First-principles data

AlRu₂Y₃ [#123]
functional: r²SCAN
remark: without LO-TO splitting
highest-frequency Γ mode without LO–TO splitting: 243 cm⁻¹

famatinite-type GaIn₃As₄, uniaxial strain ∥ [001]: -1.5%
functional: GGA-PBEsol
strain energy: 0.943 meV atom⁻¹
uniaxial stress (tension positive): -0.729 GPa

rock salt gallium nitride [#225], ε_biax = +0.75% in the (110) plane
functional: PET-OMat-S (machine-learned potential)
strain energy: 1.587 meV atom⁻¹
mean biaxial stress (tension positive): 3.477 GPa

C₆H₁₁AuCl₂S₃ [#19], ε = +2% along [001], all other strain components zero
functional: DFT-LDA
calculated bandgap: 3.12 eV

Ir₃FeZr₄ [#139]
functional: r²SCAN
density of states N(E) averaged over approximately EF ± 0.2 eV: 0.600 states/eV per atom
electron spin polarization in an energy window around EF: 23.58 %
arithmetic mean of the Voigt and Reuss shear moduli: 49.05 GPa
Young's modulus (Voigt–Reuss–Hill average): 134.9 GPa
elastic stiffness c11: 257.0 GPa
elastic stiffness c12: 142.2 GPa

PuGa2 [P6/mmm], +0.75% biaxial strain in the (11-20) plane
functional: GGA-PBEsol
cell length a: 4.531 Å
unit-cell parameter c: 3.284 Å
ρ_calc: 10.98 g/cm³
avg. NN distance rNN: 2.757 Å
minimum distance from Ga to its nearest neighbors: 2.599 Å
d_max from Ga to its first coordination shell: 2.625 Å
expt.: unstrained PuGa2 (AlB2 type, P6/mmm): a = 4.246, c = 4.119 Å, density 9.77 g/cm³ (X-ray)

IrTe6Br3 [R-3c], +1.5% uniaxial strain along [0001]
functional: r2SCAN+rVV10
mean atomic volume: 31.3 A^3/atom

PtCu5Al4 [P3m1]
functional: WC
remark: doubtful
density of states N(E) averaged over approximately EF ± 0.2 eV: 0.302 states/eV per atom